When the band of the symmetric Si-H stretch of SiH2 bonded to two O (one mode per cell) at the reacting site after the step O-SiH2(NEt2)* + H2O → O-SiH2(OH)* + HNEt2 (earlier: SiH2(NEt2)2 binds at O-H and loses NEt2 as HNEt2) on amorphous InGaZnO4 surface with 6.9 OH groups per nm² (1.2 nm² cell) is calculated with r2SCAN+rVV10 (remark: such values missed their lab check in r2SCAN+rVV10; one small patch, and a learned potential made the glass; the product may have lower forms), the ν̃_harm is 2154 cm-1, the Morse-corrected vibrational frequency is 2075 cm-1 and the harmonic frequency with H replaced by D is 1544 cm-1.
We ran rev-vdW-DF2 on the band of the bend of OH bonded to two Al (the highest in wavenumber of 3 such; 2 modes per cell) at the reacting site before the step O-H* + HfCl4 → O-HfCl3* + HCl on amorphous Al2O3 surface with 7.2 OH groups per nm² (1.1 nm² cell) (remark: such values missed their lab check in r2SCAN+rVV10; one small patch, and a learned potential made the glass; other bonds also changed, which the equation doesn't show) and found that its intensity-weighted mean harmonic frequency is 1066 cm-1.
We ran DFT (PBEsol) on the band of the bend of OH bonded to Hf and Si (one mode per cell) at the reacting site after the step O-H* + HfCp(NMe2)3 → O-Hf(NMe2)3* + CpH on hydroxylated α-cristobalite SiO2(101) (single silanols, 4.9 OH/nm²) (1.6 nm² cell) (remark: such values missed their lab check in r2SCAN+rVV10; the product may have lower forms) and found that its ν̃_harm is 875 cm-1.
When a loss peak (mostly the N-H stretch of NH bonded to two Si) in the infrared difference spectrum (after less before, reacting groups only, field normal to the surface, 20 cm-1 line width) of the step N-H* + HfCl4 → N-HfCl3* + HCl on β-Si3N4(10-10) surface terminated with 4.5 NH2 and 4.5 NH per nm² (1.3 nm² cell) is calculated with r2SCAN+rVV10 (remark: such values missed their lab check in r2SCAN+rVV10; the product may have lower forms), the ν̃_harm is 3534 cm-1.
We ran r2SCAN+rVV10 on the band of the rock of CH3 bonded to Si (mixed with the rock of CH3 bonded to Ru and Si; the higher in wavenumber of 2 such; one mode per cell) at the reacting site before the step SiMe3* → SiMe2* + Me* (earlier: SiMe3(NMe2) dissociates at its bond to NMe2) on clean Ru(0001) surface (1.0 nm² cell) (remark: such values missed their lab check in r2SCAN+rVV10) and found that its ν̃_harm is 820 cm-1 and its harmonic frequency with H replaced by D is 656 cm-1.
We ran DFT (PBEsol) on the band of the rock of GeH3 bonded to Ge (2 modes per cell) at the reacting site after the step GeH4(g) → GeH3* + H* (at two bonded surface atoms (bare Ge and bare Ge)) on otherwise H-covered Si(110) (1.3 nm² cell) (remark: the product may have lower forms) and found that its intensity-weighted mean harmonic frequency is 443 cm-1.
When the band of the symmetric Si-C stretch of CH3 bonded to Si (mixed with the Al-N stretch of NH bonded to Al and Si; Si-N stretch of NH bonded to Al and Si; the lower in wavenumber of 2 such; one mode per cell) at the reacting site after the step N-H* + SiMe3(NMe2) → N-SiMe3* + HNMe2 on AlN(10-10) with all Al on-top sites singly occupied by NH2 and all N on-top sites by H (0.9 nm² cell) is calculated with DFT (PBEsol) (remark: the product may have lower forms; less sure, as it couples to atoms that were held), the ν̃_harm is 535 cm-1.
We ran r2SCAN+rVV10 on the band of the Ga-N stretch of N bonded to three Ga and Hf (one mode per cell) at the reacting site after the step Hf(NMe2)4 → Hf(NMe2)3* + NMe2* on bare (10-10) surface of GaN (1.0 nm² cell) (remark: the product may have lower forms) and found that its ν̃_harm is 538 cm-1 and its harmonic frequency with H replaced by D is 533 cm-1.
We ran HSE06 at r2SCAN's lattice on a complex of a P dopant on a C site and a P dopant on a Si site in 4H-SiC [P63mc, #186] (4H polytype, charge 0, Cs symmetry, local vibrational mode: the 3rd highest of 3, mostly of atoms other than the defect's P, in a phonon gap) (remark: its lab check passed, but had no case like this) and found that its ν_harm is 712 cm-1.
When the band of the Al-Cl stretch of Cl bonded to Al and Mo (mixed with the Mo-Cl stretch of Cl bonded to Mo; one mode per cell) at the reacting site after the step MoO2Cl2 → MoO2Cl* + Cl* on clean Al(111) surface (1.1 nm² cell) is calculated with DFT (PBEsol) (remark: such values missed their lab check in r2SCAN+rVV10; the product may have lower forms), the ν̃_harm is 358 cm-1.
We ran HSE06 at r2SCAN's lattice on N on O's site next to Sr on Hf's site in HfZrO4 [Pc] (polar orthorhombic phase, Hf and Zr in alternate (001) planes, charge +2, at a 3-fold site of O, C1 symmetry, local vibrational mode: the highest of 2) (remark: its lab check passed, but had no case like this) and found that its ν_harm is 1221 cm-1.
When a complex of an Al dopant on an Y site and a Si dopant on an Y site in cubic Y2O3 (charge +1, C1 symmetry, local vibrational mode: the highest of 5, mainly a stretch of O-Si) is calculated with RPBE at r2SCAN's lattice (remark: its lab check passed, but had no case like this), the ν_harm is 806 cm-1.
When the band of the antisymmetric Zr-O stretch of OH bonded to two Zr (2 modes per cell) at the reacting site after the step O-H* + HfCl4 → O-HfCl3* + HCl on hydroxylated monoclinic ZrO2(001) (bridging OH density 7.5 nm⁻²) (1.1 nm² cell) is calculated with DFT (PBEsol) (remark: such values missed their lab check in r2SCAN+rVV10; the product may have lower forms; less sure, as it couples to atoms that were held), the intensity-weighted mean harmonic frequency is 521 cm-1.
We ran r2SCAN+rVV10 on the band of the bend of CH bonded to two C and two Mo (mixed with the C-C stretch of CH bonded to two C and two Mo; C-C stretch of CH bonded to two C and Mo; the 5th highest in wavenumber of 7 such; one mode per cell) at the reacting site before the step C5H5* → C5H4* + H* (earlier: Cp is adsorbed alone) on clean Mo(110) surface (1.1 nm² cell) (remark: such values missed their lab check in r2SCAN+rVV10) and found that its ν̃_harm is 994 cm-1.
We ran r2SCAN meta-GGA on Al on Ga's site next to interstitial O in beta-Ga2O3 [C2/m] (charge 0, at a 6-fold site of Ga and a 3-fold site of O, C1 symmetry, local vibrational mode: the only one, mainly a stretch of O-O) (remark: its lab check passed, but had no case like this) and found that its ν_harm is 1008 cm-1, its harmonic frequency calculated in the 80-atom host supercell with one k-point is 1007 cm-1, its ω_harm (¹⁶O→¹⁸O at defect O) is 981 cm-1 and its harmonic LVM frequency (¹⁸O instead of ¹⁶O on one atom 1.45 Å away from the defect oxygen) is 979 cm-1.
We ran r2SCAN meta-GGA on a complex of a C dopant on a S site and a W vacancy defect in tungstenite (WS2) [P63/mmc, #194] (2H polytype, at the measured lattice, charge 0, C1 symmetry, local vibrational mode: the 4th highest of 6, mostly of atoms other than the defect's C) (remark: may lie within the host's longitudinal optical band) and found that its ν_harm is 456 cm-1.